Calculated properties

We ran HSE on the (100) SrCaNb2O6 surface (space group I-42m) (film 8.4 angstroms in thickness) (remark: doubtful: it includes the strain energy of another functional's geometry) and found that its surface energy is 1.3 J/m^2.